{"compound": "L10 TiIr", "method": "DFT (r2SCAN)", "shear modulus [GPa]": 90, "Young's modulus [GPa]": 240}